First-principles data

BeN₄Sc₂Si (space group I4̄2m, no. 121) (keeping the BeAl₂SiN₄ lattice) was studied in MS1, where its theoretical energy band gap equals 1.12 eV. HfSSe₃Sn (space group Cm, no. 8) was studied in HSE06 (remark: doubtful), where its theoretical energy band gap equals 0.25 eV. Within r²SCAN, GeLi₉Mg₂O₃ (space group P3̄m1, no. 164) is found to have a theoretical energy band gap of 0.00 eV. As₂BaMgOSr₂ (space group I4mm, no. 107) was studied in DD-r2SCANH, where its theoretical energy band gap equals 2.02 eV. GeMn₂ (space group P6₃/mmc, no. 194) was studied in optPBE-vdW, where its theoretical energy band gap equals 0.00 eV. Ba2CdB2O6 (space group R-3m) (on the lattice of Ba2MgB2O6) was studied in SOGGA, where its theoretical energy band gap equals 3.67 eV. Within HSEsol, IrPSi (space group Pmn2₁, no. 31) ((010) in-plane biaxial strain of +1.5%, no out-of-plane cell relaxation) is found to have a theoretical energy band gap of 0.57 eV. grattarolaite (Fe₃O₇P) was studied in HSE06 (remark: not the ground state), where its theoretical energy band gap equals 3.15 eV. Within r²SCAN, Ga₂O₃ (space group Pnma, no. 62) is found to have a theoretical energy band gap of 2.09 eV. In the lab, Ga2O3 (C2/m) shows a band gap of 4.8 eV. C₆Ta₃Ti₂W (space group P3̄m1, no. 164) (uniaxial strain ∥ [112̄0]: -0.5%) was studied in HSE06, where its theoretical energy band gap equals 0.00 eV. Within PBEsol, Al₅CuNi₂ (space group Imm2, no. 44) (keeping the Ni₂AgAl₅ lattice) is found to have a theoretical energy band gap of 0.00 eV. Within DD-r2SCANH, As₂BrClH₄Hg₂ (space group Pmm2, no. 25) is found to have a theoretical energy band gap of 3.52 eV.